{"compound": "BiB2O4F", "space_group": "P32", "method": "r²SCAN shifted to the HSE06 gap with spin–orbit coupling", "ordinary index n_o at 589 nm (E ⊥ c)": 1.94, "refractive index along the c axis at 589 nm": 1.98}
{"compound": "FeSnWO6", "space_group": "C2/c", "method": "r²SCAN+U", "first-order pressure coefficient of the electronic gap [meV/GPa]": -3.3, "calculated ∂E_g/∂(ln V) [eV]": 0.63, "calculated rate of change of the minimum vertical gap with the natural logarithm of volume [eV]": 0.22, "logarithmic derivative of the magnetic moment with respect to volume": -0.29, "bulk modulus of elasticity [GPa]": 193}
{"compound": "La2Ni3AuGe4", "space_group": "P-4m2", "method": "DFT-r2SCAN", "G [GPa]": 55.1, "Young modulus [GPa]": 143, "ν": 0.30, "D_calc [g/cm^3]": 8.72, "bulk modulus of elasticity [GPa]": 118, "universal anisotropy index (5G_V/G_R + K_V/K_R − 6)": 0.38}
{"compound": "Cd2(SO4)(OH)2", "space_group": "C2/c", "method": "r²SCAN shifted to the HSE06 gap", "static index of refraction (electronic only)": 1.68, "optical permittivity ε_opt": 2.83, "refractive index at 589 nm": 1.70, "zero-frequency electronic birefringence Δn(0)": 0.020, "birefringence value (Δn) at λ = 589 nm": 0.023, "Abbe value": 56}
{"compound": "Ca3YIn4", "space_group": "P4/mmm", "method": "DFT-r2SCAN", "bulk modulus [GPa]": 42}
{"compound": "Li2GeVO5", "space_group": "P4/nmm", "method": "r²SCAN+U", "occupation n_4s per Ge atom": 0.5, "VBM-referenced center of mass of the occupied Ge 4s partial DOS [eV]": -8.37, "occupation n_4p per Ge atom": 1.0, "VBM-referenced center of mass of the occupied Ge 4p partial DOS [eV]": -5.51, "occupation n_3d per V atom": 3.0, "VBM-referenced center of mass of the occupied V 3d partial DOS [eV]": -3.53}
{"compound": "VNi3Zn2", "space_group": "P4/mmm", "method": "DFT-r2SCAN", "average interband dielectric loss factor ε″ over the 800–2500 nm band": 43}
{"compound": "NaIn2VF6", "space_group": "R-3m", "method": "r²SCAN+U", "energy above hull (E_hull) [meV/atom]": 50, "D_calc [g/cm^3]": 4.57}
{"compound": "Ti13Rh8Al9", "space_group": "R3m", "method": "DFT-r2SCAN", "net magnetic moment μ [Bohr magnetons per atom]": 0.01}
{"compound": "YMgCu", "space_group": "C2/m", "method": "DFT-r2SCAN", "remark": "metallic, and in good metals electrons carry most of the heat", "ratio of bulk to shear moduli (K/G)": 2.95, "v_l [km s⁻¹]": 4.36, "shear wave velocity [km s⁻¹]": 2.11, "average sound velocity [km s⁻¹]": 2.37, "T_D [K]": 253, "theoretical minimum κ_L [W/m·K]": 0.61}
{"compound": "MgInGe", "space_group": "P-62m", "method": "DFT-r2SCAN", "enthalpy of formation [eV per atom]": -0.07}
{"compound": "Y9Al3N2", "space_group": "P-3m1", "method": "DFT-r2SCAN", "d_NN(Y–N) [Å]": 2.36, "d_NN(Y–Al) [Å]": 3.38}
{"compound": "La6Pt5", "space_group": "C2/m", "method": "DFT-r2SCAN", "ρ × λ (worst axis) [×10⁻¹⁶ Ω m²]": 26.3}
{"compound": "AuRhBr4", "space_group": "C2/c", "method": "r²SCAN+rVV10", "atomic volume [A^3/atom]": 30.6}
{"compound": "Fr4Ca3Cl10", "space_group": "I4/mmm", "method": "r²SCAN+rVV10", "energy above hull (E_hull) [meV/atom]": 2, "D_calc [g/cm^3]": 4.03, "ΔH_f (incl. SOC) [eV per atom]": -2.622}
{"compound": "CaPt2Au10", "space_group": "Fmmm", "method": "DFT-r2SCAN", "mean atoms-in-molecules (AIM) charge on Ca [e]": 1.55, "mean atoms-in-molecules (AIM) charge on Pt [e]": -0.19, "mean atoms-in-molecules (AIM) charge on Au [e]": -0.12}